DFT results

According to SevenNet-l3i5+D3(BJ) (machine-learned potential), BiCa2OSbSr2 in #107 (remark: without LO-TO splitting) has a highest optical phonon frequency at Γ of 288 1/cm.